DFT results

crystal; system; method; Si-Ge distance at the transition state (a bond that the reaction forms) [Å]; H-Ge distance at the transition state (a bond that the reaction forms) [Å]; Si-H distance at the transition state (a bond that the reaction breaks) [Å]; lower bound on the transition state's imaginary frequency [cm-1]
clean Ge(001)-(2×1) surface; reaction SiHCl3(g) → SiCl3* + H* (dissociative adsorption) at neighbouring atoms of two dimers in one row (bare Ge and bare Ge), 2.56 nm² surface cell; r2SCAN+rVV10; 2.67; 1.96; 1.61; 55